Simulation summary

Task: estimate the DFT (r2SCAN) result for BaSrCl4 (space group P4/mmm).
Answer: elastic stiffness coefficient c33 64.89 GPa, elastic stiffness coefficient c44 9.73 GPa, ν_H 0.327, polycrystalline longitudinal sound velocity 4.014 km s⁻¹, v_t (polycrystal) 2.037 km s⁻¹ and Θ_D (elastic) 217.1 K

Q: What does DFT-PBEsol give for AlZn2Ti5 (space group I4/mmm)?
A: The elastic stiffness coefficient c33 is 161.4 GPa, the elastic stiffness coefficient c44 is 97.60 GPa, the ν_H is 0.291, the polycrystalline longitudinal sound velocity is 6.095 km s⁻¹, the v_t (polycrystal) is 3.307 km s⁻¹ and the Θ_D (elastic) is 440.8 K.

Q: What does DFT (r2SCAN) give for GaIn4As5 (space group I-4)?
A: The elastic stiffness coefficient c33 is 88.71 GPa, the elastic stiffness coefficient c44 is 41.78 GPa, the ν_H is 0.276, the empirical Vickers hardness estimate is 4.800 GPa, the polycrystalline longitudinal sound velocity is 4.315 km s⁻¹ and the v_t (polycrystal) is 2.402 km s⁻¹.

Q: What does DFT-PBEsol give for Al3NiSc2 (space group R-3m)?
A: The elastic stiffness coefficient c33 is 214.1 GPa, the elastic stiffness coefficient c44 is 68.41 GPa, the ν_H is 0.224, the polycrystalline longitudinal sound velocity is 7.218 km s⁻¹, the v_t (polycrystal) is 4.303 km s⁻¹ and the Θ_D (elastic) is 558.4 K.